gaseous RuBr(CO)2, name: bromodicarbonylruthenium
functional: binary-encounter-Bethe (BEB) theory on Hartree-Fock orbitals with an ωB97M-V threshold
remark: not checked against measurements; Hartree-Fock's electronic state may differ from DFT's
electron-impact ionization rate coefficient (Maxwellian electrons, kT = 2 eV): 4.3e-16 m³/s
electron-impact ionization rate coefficient (Maxwellian electrons, kT = 3 eV): 3.2e-15 m³/s
electron-impact ionization rate coefficient (Maxwellian electrons, kT = 5 eV): 1.9e-14 m³/s
electron-impact ionization rate coefficient (Maxwellian electrons, kT = 10 eV): 9.5e-14 m³/s